## ordered Sr₀.₅Ca₀.₅CdO₂ in P4/mmm, tetragonal
DFT-PBE results
ΔH_f: -1.82 eV atom⁻¹

## Fe₃Si in Fm3̄m, cubic
DFT (LDA) results
remark: doubtful: it includes the strain energy of another functional's geometry
ΔH_f: -0.34 eV atom⁻¹
experiment: formation enthalpy -93.8 kJ/mol (298 K)

## Na₅GdO₄ in Pmmn, orthorhombic
PBE+U results
ΔH_f: -2.05 eV atom⁻¹

## L12 AuCu3 in Pm-3m
DFT-PBE results
ΔH_f: -0.04 eV atom⁻¹
experiment: formation enthalpy -26.8 kJ/mol, or -0.0694 eV/atom (L12)

## Ta₂S₅ in Pmmn, orthorhombic
revPBE results
remark: doubtful: it includes the strain energy of another functional's geometry
ΔH_f: -0.66 eV atom⁻¹

## Cs₂CuBiI₆ in P4/mmm, tetragonal
DFT-PBEsol results
ΔH_f: -0.94 eV atom⁻¹

## In₂GaYN₄ in Pm, monoclinic
rVV10 results
remark: doubtful: it includes the strain energy of another functional's geometry
ΔH_f: -0.46 eV atom⁻¹

## ordered HgS₀.₂₅Se₀.₂₅Te₀.₅ in P4̄2m, tetragonal
PBEsol+D3(BJ) results
remark: doubtful: it includes the strain energy of another functional's geometry
ΔH_f: -0.11 eV atom⁻¹

## GeRuSe₄ in Cmmm, orthorhombic
MACE-MPA-0 (machine-learned potential) results
ΔH_f: -0.03 eV atom⁻¹

## Nb4CoSi in P4/mcc
DFT-PBE results
ΔH_f: -0.37 eV atom⁻¹

## Sn₂N₂S in Immm, orthorhombic
SevenNet-l3i5 (machine-learned potential) results
ΔH_f: 0.12 eV atom⁻¹

## ordered Cd₀.₅Mg₀.₅S in R3m, rhombohedral
DFT-PBEsol results
ΔH_f: -1.02 eV atom⁻¹

## NiRu in R-3m
DFT-PBE results
ΔH_f: 0.17 eV atom⁻¹

## Ga₃ScO₆ in R3, rhombohedral
DFT-PBEsol results
ΔH_f: -2.35 eV atom⁻¹

## CuPd₂AuSn₂ in P3̄m1, trigonal
DFT (r2SCAN) results
ΔH_f: -0.22 eV atom⁻¹

## SnWS₅ in I4mm, tetragonal
DFT-PBE results
ΔH_f: -0.07 eV atom⁻¹